Computed values

Formula	Symmetry	Case	Method	Remark	Result
tetragonal ThSi2	I41/amd, tetragonal	La_{Th} defect, 25% La doping	r2SCAN+SOC	-	DOS near EF (about ±0.4 eV) 0.586 states/eV per atom
VSn2SSe5	-	2D sheet	GGA-PBE	-	DOS near EF (about ±0.4 eV) 0.382 states/eV per atom
CuAl2S4	-	Ge_{Al} defect (4-fold site) in a sheet, substituted fraction x = 1/8	AM05	-	DOS near EF (about ±0.4 eV) 0.362 states/eV per atom
Ni3In2S2	R-3m	neutral In vacancy (6-fold site), 28-atom cell	GGA-PBEsol	-	DOS near EF (about ±0.4 eV) 0.513 states/eV per atom
tetragonal Mn3CuAs2	P4mm, tetragonal	-	GGA-PBE	-	DOS near EF (about ±0.4 eV) 0.613 states/eV per atom; spin polarization around the Fermi energy -26.66 %; highest spin moment of any atom 3.030 μ_B
tetragonal Ti3NbCo8	P-4m2, tetragonal	neutral V_{Ti} defect (next to 12 Co, 2 Nb and 2 Ti), 24-site supercell	rev-vdW-DF2	-	DOS near EF (about ±0.4 eV) 1.391 states/eV per atom
orthorhombic ordered Hf0.5Ti0.5WO4	Cmmm, orthorhombic	-	r2SCAN meta-GGA	-	DOS near EF (about ±0.4 eV) 0.392 states/eV per atom
Ga4Al2N5P	P3m1	-	r2SCAN meta-GGA	-	DOS near EF (about ±0.4 eV) 0.040 states/eV per atom
CaF2-type CoSi2	-	Ni_{Co} defect, substituted fraction x = 1/8	GGA-PBEsol	-	DOS near EF (about ±0.4 eV) 0.310 states/eV per atom
tetragonal CoNi3Al4	P4/mmm, tetragonal	Pt_{Ni} defect (next to 8 Al and 6 Ni), 16.7% Pt doping, +1.5% biaxial strain in the (001) plane	GGA-PBEsol	-	DOS near EF (about ±0.4 eV) 0.547 states/eV per atom; spin polarization around the Fermi energy -2.17 %; net spin magnetization integrated over the cell 0.262 μ_B; highest spin moment of any atom 0.101 μ_B
hexagonal ZrWN2	P-6, hexagonal	-	r2SCAN+rVV10	-	DOS near EF (about ±0.4 eV) 0.154 states/eV per atom
HfMoCN	P3m1	-	GGA-PBEsol	-	DOS near EF (about ±0.4 eV) 0.361 states/eV per atom
orthorhombic IrMoO5	Amm2, orthorhombic	-	r2SCAN meta-GGA	-	DOS near EF (about ±0.4 eV) 0.276 states/eV per atom
B2 LiHg	-	neutral Li_{Hg} defect, 32-site supercell	GGA-PBEsol	-	DOS near EF (about ±0.4 eV) 0.321 states/eV per atom
trigonal WVS2Te2	P3m1, trigonal	Br_{Te} defect (next to 3 W), 12.5% Br doping	PBE+D3(BJ)	-	DOS near EF (about ±0.4 eV) 0.466 states/eV per atom; spin polarization around the Fermi energy -13.39 %; net spin magnetization integrated over the cell 2.088 μ_B; highest spin moment of any atom 0.464 μ_B
rhombohedral ordered BeIr2Ga0.5Al0.5	R-3m, rhombohedral	Si_{Al} defect, substituted fraction x = 1/4	GGA-PBEsol	doubtful: the average over energy may be far from the value at the Fermi level itself, and can even change the other way	DOS near EF (about ±0.4 eV) 0.246 states/eV per atom